| Formula | Symmetry | Theory | Remark | Result |
|---|---|---|---|---|
| LiLa₂NiO₅ | Ima2, no. 46 | r²SCAN | - | maximum magnetic moment on an individual atom 1.27 μB; magnetization 0.00 T; energy gain of the FM state over the most stable alternative spin configuration -77 meV per magnetic atom |
| ZnMn₂Te₄ | Fd-3m, no. 227 | r²SCAN | - | maximum magnetic moment on an individual atom 4.13 μB; magnetization 0.49 T; absolute value of the spin polarization at E_F 99 %; energy gain of the FM state over the most stable alternative spin configuration 68 meV per magnetic atom |
| Sr₂AgFeO₅ | Ima2, no. 46 | r2SCAN+U | - | maximum magnetic moment on an individual atom 3.59 μB; magnetization 0.00 T; absolute value of the spin polarization at E_F 0.0 %; energy gain of the FM state over the most stable alternative spin configuration -134 meV per magnetic atom |
| Mn₅O₉ | P2/m, no. 10 | r2SCAN+U | - | maximum magnetic moment on an individual atom 3.19 μB; magnetization 0.00 T; energy gain of the FM state over the most stable alternative spin configuration -22 meV per magnetic atom |
| SrO | Imm2, no. 44 | r²SCAN | the magnetic order is undecided | maximum magnetic moment on an individual atom 0.16 μB; magnetization 0.00 T; absolute value of the spin polarization at E_F 70 %; energy gain of the FM state over the most stable alternative spin configuration 0.0 meV per magnetic atom |
| EuBeF₄ | Cmcm, no. 63 | PBE | - | maximum magnetic moment on an individual atom 6.74 μB; magnetization 0.87 T; energy gain of the FM state over the most stable alternative spin configuration 0.0 meV per magnetic atom |
| Cs₄SrMnSe₄ | I222, no. 23 | PBE | - | maximum magnetic moment on an individual atom 4.16 μB; magnetization 0.00 T; energy gain of the FM state over the most stable alternative spin configuration -2 meV per magnetic atom |
| Co7O10 | C2/m | r2SCAN+rVV10 | - | maximum magnetic moment on an individual atom 2.63 μB; magnetization 0.51 T; absolute value of the spin polarization at E_F 99 %; energy gain of the FM state over the most stable alternative spin configuration 9 meV per magnetic atom |